Calculated properties

formula  symmetry  system  functional  remark  result
Au1 Ba1 Pb1 Zn2  I4mm, tetragonal  on the lattice of BaAuZn2Ge  GGA-PBEsol  -  DOS within ~0.2 eV of E_F 0.372 states/eV per atom; G_H 25.06 GPa; polycrystalline Young's modulus (Hill) 69.62 GPa; C11 155.8 GPa; C12 59.74 GPa; C13 94.19 GPa
Hf1 P2 Sb2 Zr3  P3m1, trigonal  -1.5% biaxial strain in the (10-10) plane  HSE  -  DOS within ~0.2 eV of E_F 0.187 states/eV per atom; strain energy 6.492 meV per atom; average in-plane stress (tensile positive) -3.435 GPa
Cu4 In3  I4/mmm, tetragonal  -  LDA  doubtful  DOS within ~0.2 eV of E_F 0.324 states/eV per atom
GaBi  Pm-3m  -  rMS-RPBEl  -  DOS within ~0.2 eV of E_F 0.540 states/eV per atom; Fermi velocity averaged over the Fermi surface 12.28 10⁵ m/s
Ni1 P3 Si2  Imm2, orthorhombic  -3% uniaxial strain along [001]  GGA-PBEsol  -  DOS within ~0.2 eV of E_F 0.265 states/eV per atom; strain energy 5.384 meV per atom; uniaxial normal stress (compression negative) -3.056 GPa
rock-salt cadmium telluride  -  +1.5% biaxial strain in the (111) plane  GGA-PBEsol  -  DOS within ~0.2 eV of E_F 0.458 states/eV per atom; Fermi velocity averaged over the Fermi surface 5.891 10⁵ m/s; strain energy 2.386 meV per atom; average in-plane stress (tensile positive) 1.056 GPa
Mo5 Ni1 Pt1 Ti1  Pmm2, orthorhombic  on the lattice of TiTa5NiPt  r²SCAN  -  DOS within ~0.2 eV of E_F 1.194 states/eV per atom
Fe1 Mn1 O3  P21/m, monoclinic  at 4 GPa  GGA-PBEsol  -  DOS within ~0.2 eV of E_F 0.380 states/eV per atom; near-E_F spin polarization -89.24 %; largest single-site spin moment (m_max) 3.616 μ_B
Bi2 Lu3 P1  P-3m1, trigonal  -2.25% biaxial strain in the (0001) plane  vdW-DF-cx  -  DOS within ~0.2 eV of E_F 0.251 states/eV per atom
Al1 Au2 Li1  Fm-3m, cubic  -  LDA (VWN)+SOC  -  DOS within ~0.2 eV of E_F 0.256 states/eV per atom; Fermi velocity averaged over the Fermi surface 12.22 10⁵ m/s
Al3 Fe5  Cmmm, orthorhombic  +0.75% uniaxial strain along [001]  GGA-PBEsol  -  DOS within ~0.2 eV of E_F 0.975 states/eV per atom; near-E_F spin polarization -31.74 %; largest single-site spin moment (m_max) 2.015 μ_B; strain energy 0.616 meV per atom; uniaxial normal stress (compression negative) 2.351 GPa
As1 In5 Sb4  R3m, rhombohedral  +3% biaxial strain in the (0001) plane  GGA-PBEsol  -  DOS within ~0.2 eV of E_F 0.075 states/eV per atom; strain energy 15.95 meV per atom; average in-plane stress (tensile positive) 2.442 GPa